an O dangling bond (backed by one Si) with F in place of the O near the interface of SiO2 on Si(001) (model 3), 5.4 Å into the amorphous SiO2 from interface 1 | HSE06 (remark: one site in one model; shallow levels aren't counted) | stable defect charge state q from VBM to CBM of Si 0.00 e
N substituting for the Si atom at a dangling-bond site (three Si back bonds) near the HfO₂/Si(001) interface, 0.6 Å beneath the top (001) surface of Si in contact with HfO₂, interface 1 | HSE06 (remark: one site in one model; shallow levels aren't counted) | stable defect charge state q from VBM to CBM of Si 0.00 e
Si₄O₅N₂ on a Si(001) substrate, Si dangling bond (backed by three Si, a centre of the Pb family) with added OH near the interface, 0.9 angstroms inside the silicon from interface 1 | HSE06 (remark: one site in one model; shallow levels aren't counted; a lower structure may be missing) | stable defect charge state q from VBM to CBM of Si 0.00 e
Si dangling bond (backed by two Si and one O) with added F near the interface of La-doped HfO2/SiO2 on Si(001), d = 0.4 Å into Si, interface 4: lower Si(001)/SiO₂ | r2SCAN (remark: one site in one model; shallow levels aren't counted; a lower structure may be missing) | stable defect charge state q from VBM to CBM of Si 0.00 e